Task: estimate the SevenNet-0+D3(BJ) (machine-learned potential) result for SnSc2Se2Te2 in P1.
Answer: Voigt–Reuss–Hill shear modulus 16.30 GPa, aggregate Young's modulus Y (VRH) 42.99 GPa, highest Γ-point phonon frequency of the simulation cell 215.5 cm⁻¹, configurational energy (Imm2 ordering taken as zero) -19.96 meV atom⁻¹, Poisson's ratio (Voigt–Reuss–Hill average) 0.318 and longitudinal sound speed in the polycrystalline material 3.356 km/s

Q: What does PBEsol give for Ga₄As₃Bi in #215?
A: The Voigt–Reuss–Hill shear modulus is 33.19 GPa, the aggregate Young's modulus Y (VRH) is 84.02 GPa, the C11 is 91.86 GPa, the C12 is 43.74 GPa, the C44 is 41.17 GPa and the Poisson's ratio (Voigt–Reuss–Hill average) is 0.266.

Task: estimate the EAM (force field) result for Ag5Cu2 in I4/mmm.
Answer: Voigt–Reuss–Hill shear modulus 32.07 GPa, aggregate Young's modulus Y (VRH) 87.77 GPa, C11 156.0 GPa, C12 73.96 GPa, C13 103.1 GPa and C33 129.2 GPa

Q: What does MACE-MPA-0 (machine-learned potential) give for Ce₂SeH₄ in #166?
A: The Voigt–Reuss–Hill shear modulus is 49.09 GPa, the aggregate Young's modulus Y (VRH) is 117.3 GPa, the C11 is 147.1 GPa, the C12 is 34.98 GPa, the C13 is 23.64 GPa and the C33 is 121.6 GPa.

Q: What does MACE-MPA-0 (machine-learned potential) give for Cd3SnSeTe3 in R3m?
A: The Voigt–Reuss–Hill shear modulus is 16.94 GPa, the aggregate Young's modulus Y (VRH) is 45.00 GPa, the C11 is 67.52 GPa, the C12 is 33.55 GPa, the C13 is 32.34 GPa and the C33 is 61.82 GPa.

Task: estimate the CHGNet 0.3.0 (machine-learned potential) result for TiIn₂AlO₆ in #146.
Answer: Voigt–Reuss–Hill shear modulus 49.82 GPa, aggregate Young's modulus Y (VRH) 133.6 GPa, C11 230.9 GPa, C12 130.8 GPa, C13 99.26 GPa and C33 167.8 GPa

Task: estimate the MACE-MPA-0 (machine-learned potential) result for GdPdGe in #189.
Answer: Voigt–Reuss–Hill shear modulus 29.90 GPa, aggregate Young's modulus Y (VRH) 80.57 GPa, C11 121.7 GPa, C12 64.79 GPa, C13 75.52 GPa and C33 116.6 GPa

Q: What does MACE-MPA-0 (machine-learned potential) give for CaAuAg₃ in #107 (on the lattice of CaAuCd3)?
A: The Voigt–Reuss–Hill shear modulus is 10.43 GPa, the aggregate Young's modulus Y (VRH) is 27.73 GPa, the C11 is 33.13 GPa, the C12 is 22.16 GPa, the C13 is 21.94 GPa and the C33 is 50.18 GPa.